First-principles data

InAg₂Pt₅ in P4/mmm
functional: r²SCAN
net spin moment: 0.00 μB per atom

Cs2GaAlTe4 in C2/c
functional: r2SCAN+rVV10
net spin moment: 0.00 μB per atom